Simulation summary

## CuPSe (space group Pnma, no. 62)
r2SCAN + spin-orbit coupling results
remark: The undoped crystal's own electrons and holes change the coefficient by 10 μV/K or more up to 10²¹ per cm³ at 300 K, up to 10²¹ at 600 K and up to 10²¹ at 900 K, and the second set's often at heavier doping and lower temperature too. Those values, of which some even have their sign reversed, hang on the overlap, and on giving electrons and holes the same relaxation time. r2SCAN can close a real gap
thermopower of the undoped material at 300 K assuming DOS-proportional scattering: -13 uV/K
thermopower of the undoped material at 600 K assuming DOS-proportional scattering: -37 uV/K
thermopower of the undoped material at 900 K assuming DOS-proportional scattering: -64 uV/K

## wurtzite-derived Zn3MoN4
r2SCAN results
remark: signs depend on the cell's orientation
electronic contribution to the electro-optic coefficient r51: -1.31 pm/V
electronic contribution to the electro-optic coefficient r13: -1.38 pm/V
electronic contribution to the electro-optic coefficient r33: 1.87 pm/V
electronic contribution to the electro-optic coefficient r23: -1.43 pm/V
electronic contribution to the electro-optic coefficient r42: -1.31 pm/V